Simulation summary

| Formula | Symmetry | System | Theory | Remark | E_form [eV] |
|---|---|---|---|---|---|
| La6CO5 | C2/m | neutral hydrogen interstitial defect (H_i), 36-atom cell, chemical potentials of the pure elements | TM | doubtful: it includes the strain energy of another functional's geometry | -0.12 |
| La2RuIrP2O2 | P-4m2 | neutral nitrogen interstitial defect (N_i), 32-atom cell, chemical potentials of the pure elements | HSE06 | doubtful: it includes the strain energy of another functional's geometry | 0.48 |
| Sc3Ir3Ge2Si | P31m | neutral antisite scandium on the iridium sublattice (ScIr), 27-atom cell, chemical potentials of the pure elements | r²SCAN | - | 1.04 |
| CoCu2Al3 | P3m1 | neutral carbon interstitial defect (C_i), 54-atom cell, chemical potentials of the pure elements | PBEsol | - | 0.96 |